DFT results

We ran r2SCAN meta-GGA on AlMo4S8 (space group F-43m) and found that its calculated least direct gap is 0.43 eV.
We ran r2SCAN+U on Fe4As5O13 (space group P-1) and found that its density is 4.44 g/cm³ and its energy above competing phases is -10 meV/atom. Experiment gives it a density of 4.3 g/cm³ (schneiderhöhnite, measured specific gravity).
When tetragonal SnZnNa2S4 is calculated with HSE06 hybrid DFT, the calculated band gap is 3.1 eV. When it is measured, the band gap is 3.1 eV (tetragonal).
We ran RPBE on the (110) Pd2B surface (space group Pnnm, #58) and found that its surface energy is 1.1 J/m2.
We ran r2SCAN meta-GGA on HgAg4Si2S7 (space group Cc, #9) and found that its magnetic moment is 0.0 μB/atom.
We ran r2SCAN meta-GGA on an interstitial S atom in TaHfC2 (space group R-3m, #166) (remark: with one C atom pushed out of its site) and found that its volume that one added S atom takes up is 22.2 Å³.
When Zn3Sr2O5 (space group Immm, #71) is calculated with HSE06 hybrid DFT, the calculated band gap is 2.0 eV.
We ran r2SCAN meta-GGA on ordered In1.5Ga0.5O3 (space group R-3, #148) and found that its bulk modulus is 178 GPa.